First-principles data

a free-standing (101) film of 3 cation layers cut from non-polar orthorhombic (Pbcn) HfO2, indexed on a 4.9 × 5.7 × 5.2 Å cell, bare by r2SCAN+rVV10 (remark: this method missed its lab check; the film left that phase as it relaxed, and what it became depends on the search) => change from the bulk in the spacing between cation layers 1 and 2 (counted from the surface, mean of both faces) -6.6 %
free-standing Hf0.5Zr0.5O2 slab (parent phase: antipolar orthorhombic Pbca, orientation: (201), cation layers: 7), indexed on a 10.0 × 5.2 × 5.1 Å cell, Hf and Zr in alternate planes, bare by r2SCAN+rVV10 (remark: this method missed its lab check) => change from the bulk in the spacing between cation layers 1 and 2 (counted from the face with the higher vacuum level) -4.4 %, change from the bulk in the spacing between cation layers 2 and 3 (counted from the face with the higher vacuum level) -1.2 %, change from the bulk in the spacing between cation layers 3 and 4 (counted from the face with the higher vacuum level) -0.3 %, change from the bulk in the spacing between cation layers 4 and 5 (counted from the face with the higher vacuum level) -0.3 %, change from the bulk in the spacing between cation layers 5 and 6 (counted from the face with the higher vacuum level) -0.4 %, change from the bulk in the spacing between cation layers 6 and 7 (counted from the face with the higher vacuum level) -4.9 %
isolated slab with 6 metal-atom layers built from bulk non-polar Pbcn ZrO2 in the (001) orientation, indexed on a 5.0 × 5.6 × 5.2 Å cell, with 2 H2O taken up on each face per 28 Å² cell by r2SCAN+rVV10 (remark: not checked against measurements; the Pbcn crystal isn't quite a minimum; it may have no barrier to the lower form; only metastable) => change from the bulk in the spacing between cation layers 1 and 2 (counted from the surface, mean of both faces) -0.5 %, change from the bulk in the spacing between cation layers 2 and 3 (counted from the surface, mean of both faces) 0.5 %, change from the bulk in the spacing between cation layers 3 and 4 (counted from the surface, mean of both faces) -0.3 %